Calculations on AlCo₃ (space group No. 63) with DFT (r2SCAN) yield a μ_Al of -0.05 μ_B.
With DFT (r2SCAN), we obtain for Sr2Rh3Ir (space group R-3m) a μ_Rh of 0.20 μ_B and a μ_Ir of 0.34 μ_B.
Calculations on C₂₆H₃₂Cl₂N₄NiO₂ (space group No. 2) with r2SCAN+rVV10 yield a μ_Ni of 1.61 μ_B and a μ_Cl of 0.05 μ_B.
With r2SCAN+rVV10, we obtain for U₃CeK₄S₈ (space group No. 166) a μ_Ce of 1.06 μ_B and a μ_U of 2.56 μ_B.
With r2SCAN+U+rVV10, we obtain for CsTi(C2O4)2·5H2O (space group P21/m) a μ_Ti of 0.72 μ_B.
Calculations on Fe₂YbO₄ (space group No. 12) with r2SCAN+U yield a μ_Yb of 0.75 μ_B.
Calculations on NpZnCsS₃ (space group No. 63) with r2SCAN+rVV10 yield a μ_Np of 3.65 μ_B.
Calculations on C₈H₁₂N₂NiO₄S₂ (space group No. 4) with r2SCAN+rVV10 yield a μ_Ni of 1.64 μ_B.
Calculations on Sc12Co6Pt (space group Im-3) with DFT (r2SCAN) yield a μ_Sc of 0.17 μ_B and a μ_Co of -0.83 μ_B.
Calculations on Pt₄Pd₄Ir (space group No. 139) with DFT (r2SCAN) yield a μ_Ir of 0.87 μ_B, a μ_Pd of 0.42 μ_B and a μ_Pt of 0.39 μ_B.
With DFT (r2SCAN), we obtain for Y₁₀Si₆B (space group No. 162) a μ_B of -0.06 μ_B.
With DFT (r2SCAN), we obtain for Li₂La₃CmSb₂O₁₂ (space group No. 1) a Cm local moment m_Cm of 6.42 μ_B.
With DFT (r2SCAN), we obtain for Ir₃Rh₂Cr₃ (space group No. 71) a μ_Rh of -0.31 μ_B.
Calculations on Mn₅CuS₈ (space group No. 216) with DFT (r2SCAN) yield a μ_Cu of -0.19 μ_B.
With DFT (r2SCAN), we obtain for ZnEuAsH (space group No. 156) a μ_Eu of 6.67 μ_B and a μ_As of -0.03 μ_B.
With DFT (r2SCAN), we obtain for GdVB4 (space group Pbam) a μ_Gd of 6.96 μ_B and a μ_V of -0.10 μ_B.
With r2SCAN+U+rVV10, we obtain for NiSnF6·6H2O (space group R-3) a μ_Ni of 1.75 μ_B.
With DFT (r2SCAN), we obtain for AlY₄Sb (space group No. 216) a μ_Al of 0.06 μ_B.
Calculations on Fe₉YLa₂ (space group No. 166) with DFT (r2SCAN) yield a μ_La of -0.43 μ_B and a μ_Y of -0.36 μ_B.
With DFT (r2SCAN), we obtain for AuRhFe₂ (space group No. 47) a μ_Fe of 3.23 μ_B, a μ_Rh of 0.83 μ_B and a μ_Au of 0.08 μ_B.
With DFT (r2SCAN), we obtain for Pt₆CrTi (space group No. 123) a μ_Ti of 0.08 μ_B and a μ_Cr of 3.33 μ_B.
With DFT (r2SCAN), we obtain for Hg₂KF₇ (space group No. 65) a μ_Hg of 0.18 μ_B.
Calculations on CoSn₂F₆·6H₂O (space group No. 2) with r2SCAN+U+rVV10 yield a μ_Co of 2.63 μ_B.
With r2SCAN+U, we obtain for BiCr₃B₄O₁₂ (space group No. 155) a μ_Cr of 2.43 μ_B.
Calculations on VP₂O₇ (space group No. 2) with r2SCAN+U yield a μ_V of 0.81 μ_B.
With DFT (r2SCAN), we obtain for Al₂EuSi₂O₈ (space group No. 147) a μ_Eu of 6.83 μ_B.
With DFT (r2SCAN), we obtain for Co₅W (space group No. 189) a μ_W of -0.37 μ_B.
Calculations on In₂RhEu (space group No. 63) with DFT (r2SCAN) yield a μ_Eu of 6.73 μ_B and a μ_Rh of -0.10 μ_B.
Calculations on NpTlCl₆ (space group No. 163) with r2SCAN+rVV10 yield a μ_Np of 2.17 μ_B and a μ_Cl of -0.06 μ_B.
With DFT (r2SCAN), we obtain for TcAg₃I₂F₆ (space group No. 2) a μ_Tc of 1.44 μ_B.
Calculations on cryolite-type MnNa₃F₆ with r2SCAN+U yield a μ_Mn of 3.29 μ_B.
With r2SCAN+U, we obtain for TiRbCs₂F₆ (space group No. 2) a μ_Ti of 0.71 μ_B.